Calculations on Hf2Mn12P7 (P-6) with r2SCAN yield a D_calc of 7.59 g/cm³, an E_compound − E_competing phases of 13 meV/atom, a cohesive energy (E_coh) of 4.28 eV per atom and a DOS at EF of 0.53 per eV per atom. Calculations on BeCu2GeS4 (I-4) with r2SCAN+rVV10 yield a D_calc of 4.13 g/cm³, an E_compound − E_competing phases of -4 meV/atom and a cohesive energy (E_coh) of 4.19 eV per atom.